{"formula": "barium copper germanide BaCuGe", "sg": "P6_3/mmc, #194", "case": "(10-11)-oriented surface", "xc": "r²SCAN+rVV10", "E_surf [J m⁻²]": 0.92}
{"formula": "Y-Pt compound YPt", "sg": "Pm-3m, #221", "xc": "r²SCAN+rVV10", "ρ [g cm⁻³]": 11.31, "energy relative to the most stable decomposition products [meV/atom]": 67, "E_coh [eV atom⁻¹]": 6.49, "DOS at EF [per eV per atom]": 0.50}